MnScIrO₆ (#163) / r²SCAN+U / average Mn vibrational frequency ω_av: 262 cm⁻¹ / average Sc vibrational frequency ω_av: 257 cm⁻¹ / average Ir vibrational frequency ω_av: 190 cm⁻¹ / average O vibrational frequency ω_av: 433 cm⁻¹
InGaN2 (Pmc21) / r²SCAN (remark: signs depend on the cell's orientation) / piezoelectric stress coefficient e15: 0.39 C/m2 / piezoelectric stress coefficient e24: 0.38 C/m2 / piezoelectric stress coefficient e31: 0.46 C/m2 / piezoelectric stress coefficient e32: 0.56 C/m2 / piezoelectric stress coefficient e33: -1.01 C/m2
Hg2Mo2O7 (P-1), at 600 K / r²SCAN / lattice contribution to the thermal conductivity parallel to a: 1.7 W m-1 K-1 / κ_L along b: 1.3 W m-1 K-1 / κ_L,c: 1.6 W m-1 K-1
indium oxyhydroxide (#31) / r²SCAN / vibrational free energy at 50 K: 123 meV per atom / vibrational free energy at 100 K: 122 meV per atom / vibrational free energy at 200 K: 115 meV per atom / vibrational free energy at 298 K: 102 meV per atom / vibrational free energy at 600 K: 33 meV per atom / vibrational free energy at 1000 K: -107 meV per atom
Cu₂Nb₈O₂₁ (#12) / r²SCAN / single-axis rms displacement u_rms (Cu, 298 K): 0.139 Å / single-axis rms displacement u_rms (Nb, 298 K): 0.056 Å / single-axis rms displacement u_rms (O, 298 K): 0.080 Å
AgAsTeO₆ (#163), at T = 600 K / r²SCAN / frequency at which the normalised accumulated lattice thermal conductivity for 100 nm crystallites reaches 50%: 160 cm⁻¹ / frequency at which the normalised accumulated lattice thermal conductivity for 100 nm crystallites reaches 90%: 375 cm⁻¹
BaCu2O2 (I41/amd) / r²SCAN / slope of the VB edge energy vs. temperature at room temperature in a fixed cell: 0.23 meV/K / zero-point renormalization of the valence band maximum at fixed lattice parameters: 78 meV / phonon-induced shift of the valence band top at room temperature in a fixed cell: 128 meV
Pd₃(AsO₄)₂ (#2) / r²SCAN / single-axis rms displacement u_rms (Pd, 0 K): 0.036 Å / single-axis rms displacement u_rms (As, 0 K): 0.036 Å / single-axis rms displacement u_rms (O, 0 K): 0.060 Å